Task: estimate the HSE06+D3(BJ) result for an O dangling bond (backed by one Al) with F in place of the O near the interface of amorphous Al2O3 on monolayer WSe2 (distance from interface 2 into the amorphous Al2O3: 1.0 Å) (remark: one site in one model; shallow levels aren't counted).
Answer: charge state stable throughout the bandgap of single-layer WSe2 0.00 e